DFT results

MACE-MPA-0 (machine-learned potential) gives a sheet of MoO3 (+1% uniaxial strain in its plane, at right angles to a shortest lattice vector) an energy relative to the unstrained cell of 0.294 meV/atom and a uniaxial stress, positive in tension of 0.495 N/m.

WC gives Ni<sub>2</sub>In<sub>3</sub> (space group P-3m1, #164) a density of states within about 0.2 eV of the Fermi level of 0.331 states/eV per atom.

PBEsol predicts that Sn<sub>3</sub>C<sub>2</sub>Ge (space group P3m1, #156) has a calculated band gap of 0.00 eV.

PBEsol predicts that InGa3Al2N6 (space group P3m1) has a lattice constant a of 3.210 Å, a lattice constant c of 15.74 Å, a density of 5.461 g/cm³, a mean distance to the nearest neighbour of 1.937 Å, a shortest distance from N to its first shell of neighbours of 1.871 Å and a longest distance from N to its first shell of neighbours of 2.173 Å.

PBE gives Hg<sub>2</sub>PbP<sub>2</sub> (space group P-4m2, #115) a density of 9.239 g/cm³, a mean distance to the nearest neighbour of 2.843 Å, a lattice constant a of 3.915 Å, a lattice constant c of 7.859 Å and a mean distance from the Hg site to its 5 nearest neighbours of 2.805 Å.

MEAM (force field) predicts that MnCoFe<sub>6</sub> (space group Pmm2, #25) has a volume of 11.8 Å³ per atom.

MS2 gives Ta<sub>2</sub>VNbO<sub>10</sub> (space group Amm2, #38) (pressure: 20 GPa) (remark: doubtful) a hole mass (harmonic mean over directions) of 1.133 m_e.

HSE06@PBE gives LaAlY2O6 (space group P3m1) a calculated band gap of 4.53 eV.